DFT results

LiReO4 (P42/mnm)
functional: DFT (r2SCAN)
net magnetic moment μ: 0.00 μB/atom

Au5Fe2As3 (Fmmm, no. 69)
functional: r²SCAN+rVV10
calculated density: 12.36 g/cc
decomposition energy (negative if stable): 250 meV atom⁻¹
atomisation energy per atom: 3.64 eV atom⁻¹
total DOS at the Fermi energy: 0.33 per eV per atom

Th2ScN3Se (R3m, no. 160)
functional: DFT (r2SCAN)
calculated density: 8.34 g/cc
decomposition energy (negative if stable): 309 meV atom⁻¹
atomisation energy per atom: 6.57 eV atom⁻¹

BiAlB2O6 (C2, no. 5)
functional: DFT (r2SCAN)
enthalpy of formation: -2.46 eV atom⁻¹